Computed values

O vacancy plus added SH near the interface between amorphous Al2O3 and the amorphous InGaZnO4 beneath it, at a depth of 0.2 Å in amorphous InGaZnO4 from interface 1
functional: r²SCAN
remark: one site in one model; a metastable level in HSE06; the glass itself may hold the carrier; the passivant doesn't stay bonded at the defect; an unsure charge correction; its depth differs with its charge; the same calculation in HSE06 missed its lab check
(+5/+4) charge transition level above the VBM of amorphous InGaZnO4: 1.36 eV
(+4/+3) charge transition level above the VBM of amorphous InGaZnO4: 0.35 eV

C_O + H near the interface of amorphous SiO2 on amorphous InGaZnO4, at a depth of 4.0 Å in amorphous InGaZnO4 from interface 1
functional: TASK
remark: one site in one model; a metastable level in HSE06; the glass itself may hold the carrier; the passivant doesn't stay bonded at the defect; includes a wider rearrangement of the stack; an unsure charge correction; its depth differs with its charge; the same calculation in HSE06 missed its lab check
(+6/+5) charge transition level above the VBM of amorphous InGaZnO4: 0.11 eV